Calculated properties

carbon (Fd$\bar{3}$m), interstitial titanium
functional: DD-RSH-CAM
nearest-neighbour Ti–C distance, charge state +2: 1.72 angstrom
nearest-neighbour Ti–C distance, charge state +1: 1.77 angstrom
nearest-neighbour Ti–C distance, charge state 0: 1.79 angstrom
nearest-neighbour Ti–C distance, charge state -1: 1.80 angstrom
nearest-neighbour Ti–C distance, charge state -2: 1.79 angstrom